## monoclinic Nb3Cr (C2/m, No. 12)
r2SCAN results
smallest separation between any chromium atom and another atom: 2.665 Å

## CrAs2 (C2/m)
r2SCAN results
smallest separation between any chromium atom and another atom: 2.445 Å